Compound  Case  Functional  Result
Σ13 (510)[001] symmetric tilt grain boundary in bcc W  -  r²SCAN  shortest tungsten-tungsten distance 2.57 Å
W at the (10-13)[1-210] symmetric tilt grain boundary in hcp Ru  substituting for Ru, 4.5 solute atoms per nm²  r²SCAN  shortest tungsten-tungsten distance 2.70 Å; smallest distance between an tungsten atom and any ruthenium atom 2.74 Å; net Bader charge of the W solute atom 0.72 e; normal expansion relative to the clean grain boundary 0.05 Å